Computed values

Compound & Space group & Case & Method & Result \\
\hline
Hf$_{2}$Al & #194 & - & revTPSS & density of states N(E) averaged over approximately E$_{F}$ ± 0.4 eV 0.851 states/eV per atom \\
Mg$_{4}$Pt$_{2}$Ag & #166 & Cu$_\text{Ag}$ center, 1 in 4 & DFT (PBEsol) & density of states N(E) averaged over approximately E$_{F}$ ± 0.4 eV 0.341 states/eV per atom \\
Mo$_{2}$Ir$_{3}$Co$_{3}$ & #187 & Mn$_\text{Mo}$ center (site 1 of 2), 1 in 6 & DFT (r2SCAN) & density of states N(E) averaged over approximately E$_{F}$ ± 0.4 eV 0.803 states/eV per atom; spin polarization around the Fermi energy -11.77 %; net μ$_{spin}$ per cell 13.6 μ_B; maximum local spin moment 3.297 μ_B \\
CdSn$_{4}$Te$_{5}$ & #139 & Cd$_\text{Te}^{×}$ center (next to 4 Cd and 2 Sn), 50-atom cell & r2SCAN+SOC & density of states N(E) averaged over approximately E$_{F}$ ± 0.4 eV 0.196 states/eV per atom \\